Computed values

According to Stillinger-Weber (force field), Cd2S3Se2TeZn4 (Cm) has a transverse speed of sound in a polycrystal of 2.567 km/s and an elastic Debye temperature of 297.0 K.

At the rSCAN level, NNbTa (P31m) shows a density of states within about 0.4 eV of the Fermi level of 0.376 states/eV per atom.

According to PBEsol, Ta substituting for W in TiWCS (P-6m2) (1 in 8) has a substitution energy of -1.55 eV.

According to PBE, a neutral rhodium monovacancy in B4LaLuRh6 (P6/mmm) (36-atom cell) has a density of states within about 0.4 eV of the Fermi level of 0.396 states/eV per atom.